Computed values

InxGa1−xN (x = 0.375)–InxGa1−xN (x = 0.125) heterointerface, coherently strained to (0001)-oriented In0.375Ga0.625N / HSE06 + spin-orbit coupling (remark: this method failed a lab check: barrier for holes) / hole barrier from the first layer into the second layer 0.103 eV
P42/mnm ZnF2(100) on P42/mnm MgSb2O6(100) / r2SCAN+rVV10 / W_sep 2.27 J/m^2 / shortest distance across the interface 1.92 angstrom / interfacial dipole -0.367 eV
Fm-3m LiF(100) on Pm-3m KZnF3(100) / r2SCAN+rVV10 with HSE06 band edges / hole barrier from the film into the substrate -1.18 eV / electron barrier from the substrate into the film 4.29 eV
RbH(100) on top of SrCaSn(001) / r2SCAN+rVV10 with HSE06 band edges / hole barrier from the film into the substrate -3.40 eV / electron barrier from the substrate into the film -0.115 eV
tetragonal Cd4OS3 (space group I-42m, tetragonal) / an estimate of the branch point (r2SCAN+rVV10) / charge neutrality level above the VBM 1.46 eV
orthorhombic RaLaFe2O5 (space group Pmma, orthorhombic) / r2SCAN+U / calculated minimum direct band gap 1.44 eV
P63/mcm Y5Si3(10-10) on Pm-3m BaZrO3(100) / r2SCAN+rVV10 (remark: this method failed a lab check: work of separation) / W_sep 1.84 J/m^2
TaON(111) on top of ScTaO4(11-1), coincidence cell 2 / r2SCAN+rVV10 with HSE06 band edges / hole barrier from the film into the substrate 1.27 eV / electron barrier from the substrate into the film -1.45 eV
SrSnO3(001) with a Fe(110) overlayer, coincidence cell 2 / r2SCAN+rVV10 (remark: this method failed a lab check: work of separation) / W_sep 2.68 J/m^2
In0.375Al0.625P0.9375Sb0.0625–ZnS1−xTex (x = 0.75) heterointerface, coherently strained to (110)-oriented In0.3125Ga0.6875As / HSE06 + spin-orbit coupling / hole barrier from the first layer into the second layer -0.269 eV / calculated band gap Eg of the first layer 1.83 eV / calculated band gap Eg of the second layer 1.75 eV
cubic Hf6Al2O (space group Fm-3m, cubic) / r²SCAN / atomic volume 18 Å^3/atom
Cu/Ga2AsSb(110) metal-semiconductor junction / r2SCAN with HSE06 band edges (remark: this method failed a lab check: a barrier's change between two contacts on one III–V crystal; this method failed a lab check: a barrier's change between two nitrides or other such compounds on Si or Ge) / Ec − EF at the interface 0.133 eV / EF − Ev at the interface 0.279 eV
MgSb2O6(100) with a TiO2(100) (P42/mnm) overlayer / r2SCAN+rVV10 / W_sep 2.90 J/m^2 / shortest distance across the interface 1.90 angstrom / interfacial dipole -0.781 eV
cubic La(111) contact on CaF2(111), coincidence cell 2 / r2SCAN+rVV10 with HSE06 band edges (remark: this method failed a lab check: a barrier's change between two metals on one substrate) / Ec − EF at the interface 1.75 eV / EF − Ev at the interface 7.75 eV
CaS(100) with a CuAl(001) overlayer / r2SCAN+rVV10 / shortest distance across the interface 2.46 angstrom / interfacial dipole 1.72 eV
MgO(100) on top of As2Te3(100) / r2SCAN+rVV10 with HSE06 band edges / hole barrier from the film into the substrate -1.43 eV / electron barrier from the substrate into the film 4.60 eV
Fe(110) contact on LaGaO3(100) / r2SCAN+rVV10 with HSE06 band edges (remark: this method failed a lab check: a barrier's change between two metals on one substrate) / Ec − EF at the interface 1.65 eV / EF − Ev at the interface 3.86 eV
LaPt2(100) contact on BaO(100) / r2SCAN+rVV10 with HSE06 band edges (remark: this method failed a lab check: a barrier's change between two metals on one substrate) / Ec − EF at the interface 0.124 eV / EF − Ev at the interface 3.10 eV
Pt(111) contact on Rb2TeCl6(111) / r2SCAN+rVV10 with HSE06 band edges (remark: this method failed a lab check: a barrier's change between two metals on one substrate) / Ec − EF at the interface 1.03 eV / EF − Ev at the interface 2.04 eV
F-43m CdS(110) on R-3m KErTe2(10-11) / r2SCAN+rVV10 with HSE06 band edges (remark: 4f levels left out) / hole barrier from the film into the substrate -1.48 eV / electron barrier from the substrate into the film -1.01 eV
rhombohedral NH4NaLi2Lu3Be2F17 (space group R3, rhombohedral) / r²SCAN / atomic volume 11 Å^3/atom
CaSnF6(11-20) with a PdHg(101) overlayer / r2SCAN+rVV10 / shortest distance across the interface 2.38 angstrom / interfacial dipole 0.0958 eV
Ba2CaWO6(112) with a ZnAl2O4(110) overlayer / r2SCAN+rVV10 / W_sep 1.60 J/m^2 / shortest distance across the interface 1.93 angstrom / interfacial dipole 1.69 eV
β-(InxGa1−x)2O3 (x = 0.125)–β-(AlxGa1−x)2O3 (x = 0.625) heterointerface, coherently strained to (010)-oriented β-Al0.25Ga1.75O3 / a dielectric-dependent hybrid + spin-orbit coupling / electron barrier from the first layer into the second layer 1.54 eV / calculated band gap Eg of the first layer 4.88 eV / calculated band gap Eg of the second layer 6.45 eV
ferroelectric orthorhombic HfO2(110) with an AlF3(01-12) overlayer, coincidence cell 2 / r2SCAN+rVV10 / W_sep 1.20 J/m^2 / shortest distance across the interface 1.76 angstrom / interfacial dipole 1.81 eV
ScSi/GaP(110) metal-semiconductor junction / r2SCAN with HSE06 band edges (remark: this method failed a lab check: a barrier's change between two contacts on one III–V crystal; this method failed a lab check: a barrier's change between two nitrides or other such compounds on Si or Ge) / Ec − EF at the interface 0.625 eV / EF − Ev at the interface 1.61 eV
trigonal CsK2YNb2O8 (space group P-3m1, trigonal) / r²SCAN / calculated E_gap 4.9 eV
orthorhombic Ba2CuO3 (space group Immm, orthorhombic) / r2SCAN+U / bulk modulus K 91 GPa
hexagonal La(0001) contact on SrY2O4(101) / r2SCAN+rVV10 with HSE06 band edges (remark: this method failed a lab check: a barrier's change between two metals on one substrate) / Ec − EF at the interface 0.983 eV / EF − Ev at the interface 4.32 eV
monoclinic Hf2Te (space group C2/m, monoclinic) / r²SCAN / atomic volume 24 Å^3/atom
I41/a CaWO4(112) on C2/c YNbO4(22-1) / r2SCAN+rVV10 / W_sep 2.14 J/m^2 / shortest distance across the interface 2.34 angstrom / interfacial dipole -0.108 eV
Si(110) with a PrCd(110) overlayer / r2SCAN+rVV10 / shortest distance across the interface 2.85 angstrom / interfacial dipole -1.40 eV